Calculated properties

CaLa<sub>2</sub>ZrO<sub>6</sub> (R-3) by DFT (PBEsol) (remark: without LO-TO splitting) -> highest zone-center phonon 663 cm-1
Ba<sub>2</sub>HfO<sub>4</sub> (Pbam) by DFT (PBEsol) -> formation energy -3.09 eV/atom
BiSbAlS4Br (Cm) by HSE06+D3(BJ) -> volume 22.0 Å³/atom
LaNiGe<sub>3</sub> (I4mm) by r2SCAN meta-GGA -> density of states within about 0.2 eV of the Fermi level 0.232 states/eV per atom
half-Heusler ZrRhSb, same cell size and shape as NbRhSb by HSE06 hybrid DFT -> computed smallest direct gap 2.770 eV
GaAl<sub>3</sub>N<sub>3</sub>P (Amm2), -0.5% [010] uniaxial strain by r2SCAN meta-GGA -> energy relative to the unstrained cell 0.259 meV/atom, uniaxial stress, positive in tension -1.206 GPa
MgCd<sub>2</sub>Se<sub>2</sub>Te (Imm2) by OFR2 -> computed band gap 1.25 eV
WIr3O8 (R-3) by PET-MAD-S 1.6 (machine-learned potential) -> elastic constant C44 152.0 GPa, Poisson's ratio (Hill average) 0.257, longitudinal speed of sound in a polycrystal 6.108 km/s, transverse speed of sound in a polycrystal 3.494 km/s, elastic Debye temperature 537.6 K